When a surface Rh atom (bonded to 9 Rh, and to N and Si of the adsorbate; 0.1 Å above the adsorbate-free surface's top heavy atom) beside reacted SiH(NMe2)3 (split into C6H18N3Si (on Rh) and H (on Rh)) on adsorbate-free Rh(111) (coverage 1.01 per nm²) is calculated with RPBE ΔSCF on r2SCAN+rVV10 geometries (remark: its lab check passed, but had no case like this; other products may be lower), the Fermi-referenced Rh 3d5/2 XPS binding energy calibrated to a single measured peak is 307.18 eV and the ΔBE(Rh 3d5/2) vs. the substrate peak is -0.04 eV.

We ran HSE on interstitial Ru in monoclinic HfO2 [P21/c] (net spin 1 μB at charge +1 and 0 μB at charge 0) (remark: such values missed their lab check) and found that its Franck–Condon shift d_FC in charge state +1, from the geometry of charge state 0 is 0.91 eV, its Huang–Rhys factor in charge state +1, starting from the geometry of charge state 0 is 27, its energy of the effective phonon mode at charge +1, 1D configuration coordinate for the +1/0 transition is 27 meV, its Franck–Condon shift d_FC in charge state 0, from the geometry of charge state +1 is 0.92 eV, its Huang–Rhys factor in charge state 0, starting from the geometry of charge state +1 is 27 and its energy of the effective phonon mode at charge 0, 1D configuration coordinate for the +1/0 transition is 27 meV.